We ran DFT (r2SCAN) on CaIr2Ge2 in I4/mmm and found that its a-axis lattice constant is 4.159 Å and its lattice constant c is 10.36 Å.
We ran DFT (r2SCAN) on an O_S center in Ti2InS in R3m (1 in 7) and found that its a-axis lattice constant is 3.322 Å, its lattice constant c is 21.63 Å, its mean dopant-site bond length (CN = 6) is 2.139 Å and its volumetric strain based on volume per atom is -2.627 %.
When a Ta_Mn center in L21 MnCo2Si (1 in 8) is calculated with DFT (PBEsol), the a-axis lattice constant is 5.599 Å, the mean dopant-site bond length (CN = 8) is 2.447 Å and the volumetric strain based on volume per atom is 2.148 %.
When a Lu_Y center (11-fold site) in Y6GaBi2 in P31m (1 in 18) is calculated with DFT (r2SCAN), the a-axis lattice constant is 8.338 Å, the lattice constant c is 4.300 Å, the mean dopant-site bond length (CN = 11) is 3.480 Å and the volumetric strain based on volume per atom is -0.448 %.
We ran DFT (r2SCAN) on an In_Cd center (site 3 of 3) in Cd3Zn3SSe5 in P3m1 (1 in 9) and found that its a-axis lattice constant is 4.130 Å, its lattice constant c is 20.64 Å, its mean dopant-site bond length (CN = 4) is 2.647 Å and its volumetric strain based on volume per atom is 0.920 %.
We ran DFT (r2SCAN) on TiTaCo2Al4 in Pmm2 and found that its a-axis lattice constant is 2.889 Å, its unit-cell edge length b is 4.320 Å and its lattice constant c is 8.972 Å.
We ran DFT (r2SCAN) on Hf3Si3N8 in C2 and found that its a-axis lattice constant is 9.279 Å, its unit-cell edge length b is 7.335 Å and its lattice constant c is 6.596 Å.
We ran DFT (PBEsol) on a (101) thin film of Ti2Pd (about 12 Å thick) and found that its a-axis lattice constant is 3.086 Å, its unit-cell edge length b is 10.27 Å, its average distance from each atom to its closest neighbor is 2.656 Å and its separation of the outermost nuclei along the surface normal is 10.50 Å.
We ran DFT (r2SCAN) on a B_N center (site 4 of 8) in Ti2Mo5CrN8 in P3m1 (12.5% B) and found that its a-axis lattice constant is 2.856 Å, its lattice constant c is 22.31 Å, its mean dopant-site bond length (CN = 6) is 2.171 Å and its volumetric strain based on volume per atom is 1.634 %.
We ran DFT (r2SCAN) on a Zn_Cd center (site 7 of 8) in Cd8SSe7 in P3m1 (1 in 24) and found that its a-axis lattice constant is 4.303 Å, its lattice constant c is 28.07 Å, its mean dopant-site bond length (CN = 4) is 2.452 Å and its volumetric strain based on volume per atom is -0.978 %.
We ran r²SCAN+D3(BJ) on an I_S center (site 4 of 4) in TaPt3S4Se4 in P3m1 (1 in 12) and found that its a-axis lattice constant is 3.609 Å, its lattice constant c is 22.18 Å, its mean dopant-site bond length (CN = 3) is 2.987 Å and its volumetric strain based on volume per atom is 2.119 %.
We ran DFT (r2SCAN) on Zn substituting for Cd (site 4 of 5) in Cd5HgSe6 in Cm (1 in 15) and found that its a-axis lattice constant is 15.99 Å, its unit-cell edge length b is 4.326 Å, its lattice constant c is 10.30 Å, its mean dopant-site bond length (CN = 4) is 2.485 Å and its volumetric strain based on volume per atom is -1.287 %.